Simulation summary

layered hexagonal (held flat) Al0.75Sc0.25N with Ca on 8.33% of the cation sites and Ti on 8.33% of the cation sites, stress-free, one quasi-random Al28Sc12Ti4Ca4N48 cell by r2SCAN+rVV10 → ECN(Ca) 4.9, average bond distance of Ca to its bonded neighbors 2.257 Å, ECN(N) 4.4, average bond distance of N to its bonded neighbors 2.020 Å